| formula | space group | case | method | remark | result |
|---|---|---|---|---|---|
| Sn2ReS3Se3 | Cm | - | OFR2 | - | electronic DOS in a window of about ±0.2 eV centered on the Fermi energy 0.204 states/eV per atom |
| IrSn4 | Ccce | +2% uniaxial strain along [001], other dimensions held | vdW-DF2 | doubtful | electronic DOS in a window of about ±0.2 eV centered on the Fermi energy 0.417 states/eV per atom |
| K2NiF4-type Sr2VO4 | - | +0.75% biaxial strain parallel to (001) | mBEEF | - | electronic DOS in a window of about ±0.2 eV centered on the Fermi energy 0.335 states/eV per atom; spin polarisation near the Fermi level 99.91 %; largest local magnetic moment (spin contribution) 1.055 Bohr magnetons |
| Y3IrAl3SnGe | #174 | ε_[11-20] = -0.75%, uniaxial | HISS | - | electronic DOS in a window of about ±0.2 eV centered on the Fermi energy 0.197 states/eV per atom |
| PbGeP2 | #122 | - | DFT (PBEsol) | - | electronic DOS in a window of about ±0.2 eV centered on the Fermi energy 0.043 states/eV per atom |
| Fe3Ir | P63/mmc | -1.5% biaxial strain in the (0001) plane | vdW-DF3-opt2 | - | electronic DOS in a window of about ±0.2 eV centered on the Fermi energy 1.195 states/eV per atom |
| Ti2Co4IrPt | P4/mmm | - | r2SCAN+rVV10 | - | electronic DOS in a window of about ±0.2 eV centered on the Fermi energy 0.853 states/eV per atom |
| Sc2CoCGe | #12 | - | DFT-LDA | - | electronic DOS in a window of about ±0.2 eV centered on the Fermi energy 0.590 states/eV per atom |